crystal & case & functional & remark & effective coordination number in cation layer 7, counted from the surface with the higher vacuum level & effective coordination number in cation layer 8, counted from the surface with the higher vacuum level \\
\hline
M-phase (P21/c) Hf$_{0.5}$Zr$_{0.5}$O$_2$ (110) film with 8 layers of metal ions and vacuum on both sides & alternating Hf and Zr planes, 1 HCl adsorbed per 38 Å² cell on each surface & r²SCAN+rVV10 & not checked against measurements; sensitive to the arrangement of H & 6.8 & 5.9 \\